Task: estimate the HSE06 (relaxed in HSE06) result for interstitial F in amorphous In-Ga-Zn oxide (In:Ga:Zn = 3:1:2) (mean over sites) (remark: a learned potential made the glass; not checked against measurements; a lower hop is often missed; one hop doesn't show how mobile it is).
Answer: minimum single-hop activation energy for F migration, q = -1 1.03 eV

Task: estimate the HSE06 hybrid DFT result for a single N2 molecule in an interstitial position in amorphous 3:1 In-Ga oxide (mean over sites beside voids) (remark: a learned potential made the glass; not checked against measurements; a lower hop is often missed; one hop doesn't show how mobile it is).
Answer: minimum E_a for one intersite jump of N2 (q = 0) 1.82 eV

Q: What does HSE06 hybrid DFT give for F_O in a-InGaZnO4 (cooling rate 270 K/ps) (mean over 4 sites with 1 In + 1 Ga around the defect's anion) (remark: a learned potential made the glass; not checked against measurements; a lower hop is often missed; one hop doesn't show how mobile it is)?
A: The minimum single-hop activation energy for F migration, q = +1 is 1.13 eV.

Task: estimate the HISS result for F_i in a-In-Ga-O (In:Ga = 1:5) (averaged over sites) (remark: a learned potential made the glass; not checked against measurements; a lower hop is often missed; one hop doesn't show how mobile it is).
Answer: minimum single-hop activation energy for F migration, q = -1 0.93 eV

Task: estimate the r2SCAN meta-GGA result for vacant O site in amorphous In–Hf–Zn oxide (In:Hf:Zn = 3:1:2) (averaged over sites) (remark: a learned potential made the glass; not checked against measurements).
Answer: lowest single-hop vacancy migration barrier, charge +2 0.53 eV

Task: estimate the HSE06 hybrid DFT result for H interstitial in amorphous Ga-Sn-Zn-O (Ga:Sn:Zn = 1:2:4) (averaged over sites) (remark: a learned potential made the glass; not checked against measurements).
Answer: lowest single-hop barrier for proton transfer to another O, charge +1 0.74 eV and minimum one-step diffusion barrier for H hopping between metal neighbors in the -1 charge state 0.84 eV

Q: What does HSE06 (relaxed in HSE06) give for oxygen vacancy in amorphous indium–magnesium oxide (In:Mg atomic ratio 5:1) (averaged over sites) (remark: a learned potential made the glass; not checked against measurements)?
A: The lowest single-hop vacancy migration barrier, charge +2 is 0.61 eV.

Task: estimate the HSE06 hybrid DFT result for H_i in a-In-Ga-O (In:Ga = 1:1) (site with 1 In neighbours, averaged over 3 sites) (remark: a learned potential made the glass; not checked against measurements; in r2SCAN it would probably ionise first at some sites).
Answer: minimum one-step diffusion barrier for H hopping between metal neighbors in the -1 charge state 0.83 eV